First-principles data

Task: estimate the PBEsol result for HfCo2Si (P4/mmm, no. 123) (uniaxially strained by +0.5% along [110]).
Answer: mean transverse strain -0.161 %

Task: estimate the HSEsol result for Mn5O8 (C2/m).
Answer: net magnetic moment 0.08 μB/atom

Task: estimate the PBEsol result for SnTiSi2O8 (I-4m2).
Answer: elastic constant C13 155.2 GPa, elastic constant C33 450.0 GPa, elastic constant C44 89.26 GPa, Poisson's ratio (Hill average) 0.309, longitudinal speed of sound in a polycrystal 8.583 km/s and transverse speed of sound in a polycrystal 4.513 km/s

Task: estimate the PBE result for Co3Pd5Ni2 (P3m1).
Answer: density of states within about 0.2 eV of the Fermi level 1.355 states/eV per atom, spin polarisation near the Fermi level -67.84 % and largest spin moment on one atom 2.014 μB